Calculated properties

Q: What does r2SCAN+rVV10 give for fcc Pt(100)/tetragonal Ba2ZrO4(001) (remark: this method failed a lab check: work of separation)?
A: The work of separation is 1.49 J m-2.